Computed values

Task: estimate the LAK on r²SCAN geometries result for a Ga atom (bonded to 4 O; 2.79 Å from the defect) at interstitial H (charge -1; as H on metal; nearest metals Zn at 1.6 Å, Zn at 1.7 Å, Ga at 2.5 Å, Ga at 2.8 Å and In at 3.5 Å) in amorphous InGaZnO4 (remark: such values missed their lab check; a learned potential made the glass; usually not the lowest form at this charge; includes a lasting rearrangement of the glass).
Answer: C_Q (e²qQ/h) of ⁷¹Ga 25.3 MHz